{"compound": "AgCoSb₂", "space_group": "P-3m1", "method": "DFT-LDA", "average volume per atom [A^3/atom]": 19.0}
{"compound": "NaAg3Ta2Sb2O12", "space_group": "R3", "method": "DFT (PBE)", "average volume per atom [A^3/atom]": 12.3}
{"compound": "Ge3N4", "space_group": "I-43d", "system": "C substituting for N, 6.25% C", "method": "DFT (PBEsol)", "a-axis length [Å]": 6.836, "mean distance between the dopant and its 3 nearest neighbours [Å]": 1.902, "change in cell volume per atom [%]": 1.049}
{"compound": "Co₂CeSi₂", "space_group": "I4/mmm", "system": "(100)-oriented surface, 3.9 Å thin film", "method": "PET-OMat-S (machine-learned potential)", "surface formation energy [J m-2]": 1.62}
{"compound": "GaIn₇N₈", "space_group": "P3m1", "system": "V_In⁰ center (site 5 of 7), calculated in a cell of 48 atoms", "method": "PBE+D3", "net spin magnetization integrated over the cell [μ_B]": 3.001, "highest spin magnetic moment among all atomic sites [μ_B]": 0.652}
{"compound": "ScSb3Se4Te2", "space_group": "Cm", "system": "neutral Sb interstitial, 30-atom cell, from the pure elements", "method": "PBE+D3(BJ)", "formation enthalpy [eV]": 2.48}
{"compound": "Hg₂Mg₂S₃Se", "space_group": "R3m", "system": "(11-20)-oriented surface, 4.2 Å thin film", "method": "DFT (PBE)", "calculated smallest valence-to-conduction band gap at the same k-point [eV]": 2.388}
{"compound": "GaInNAs", "space_group": "R3m", "system": "C_N center, doped with 25% carbon", "method": "DFT-LDA", "electronic density of states near the Fermi level (within about 0.4 eV) [states/eV per atom]": 0.239}
{"compound": "HfSiC₂", "space_group": "P6₃mc", "system": "(11-20)-oriented surface, 5.0 Å thin film", "method": "HSE06@PBE", "calculated bandgap [eV]": 0.92}
{"compound": "RhTaO4", "space_group": "I41md", "method": "DFT (PBEsol)", "ΔHf [eV atom⁻¹]": -2.01}
{"compound": "CuAl", "space_group": "P4/mmm", "system": "V_Cu⁰ center, supercell size: 32 atoms, chemical potential limit: Al-rich", "method": "r²SCAN+rVV10", "formation enthalpy [eV]": -0.11}
{"compound": "GST-225", "space_group": "Cm", "system": "(010)-oriented surface, 9.0 Å thin film", "method": "PBE+rVV10L", "remark": "doubtful: it includes the strain energy of another functional's geometry", "surface formation energy [J m-2]": 0.35}
{"compound": "IrSbTe", "space_group": "Pca21", "system": "(100) surface, 12.8 Å film", "method": "DFT-LDA", "remark": "doubtful: it includes the strain energy of another functional's geometry", "surface formation energy [J m-2]": 1.28}
{"compound": "ZnCdO₂", "space_group": "R3m", "system": "(11-20)-oriented surface, 5.1 Å thin film", "method": "DFT (PBE)", "conduction band minimum below the vacuum level [eV]": 4.61}
{"compound": "Si₃GeC₄", "space_group": "P-43m", "system": "Li_Ge center, substitution level 1/4", "method": "DFT (PBE)", "a-axis length [Å]": 4.441, "mean distance between the dopant and its 4 nearest neighbours [Å]": 2.103, "change in cell volume per atom [%]": 0.426}
{"compound": "W4Se7Te", "space_group": "P3m1", "system": "neutral W vacancy (site 3 of 4), 36-atom cell", "method": "rev-vdW-DF2", "remark": "doubtful", "net spin magnetization integrated over the cell [μ_B]": 0.215, "highest spin magnetic moment among all atomic sites [μ_B]": 0.047}
{"compound": "cesium iodide", "system": "(001)-oriented slab, ca. 8 Å thick, outermost cesium exchanged for rubidium", "method": "DFT-LDA", "conduction band minimum below the vacuum level [eV]": 2.15}
{"compound": "ZnSnO3", "space_group": "C2/m", "system": "(100) surface, 10.4 Å film", "method": "DFT (PBE)", "conduction band minimum below the vacuum level [eV]": 5.16}
{"compound": "Ta₆CN₂", "space_group": "P-31m", "method": "DFT (PBEsol)", "electronic density of states near the Fermi level (within about 0.4 eV) [states/eV per atom]": 0.322}
{"compound": "GaAlN₂", "space_group": "P-4m2", "system": "(100)-oriented surface, 4.7 Å thin film", "method": "PET-OMat-S (machine-learned potential)", "surface formation energy [J m-2]": 2.06}
{"compound": "TiCuRbP₂", "space_group": "P-4m2", "method": "DFT (PBEsol)", "a-axis length [Å]": 4.005, "lattice parameter c [Å]": 7.636, "density [g/cc]": 3.509, "average distance from each atom to its closest neighbor [Å]": 2.544, "average distance from P to its 4 nearest neighbors [Å]": 2.369}
{"compound": "TiTe2", "space_group": "Fd-3m", "system": "(001) surface, 8.1 Å film", "method": "DFT (PBE)", "remark": "doubtful", "electronic density of states near the Fermi level (within about 0.2 eV) [states/eV per atom]": 0.280}
{"compound": "Ni₂GeSi", "space_group": "Pmn2₁", "system": "(010)-oriented surface, 5.4 Å thin film", "method": "DFT-LDA", "calculated bandgap [eV]": 0.00}
{"compound": "Zn2CdHg3Te6", "space_group": "Cm", "system": "(010) surface, 6.7 Å film", "method": "DFT-LDA", "conduction band minimum below the vacuum level [eV]": 3.52}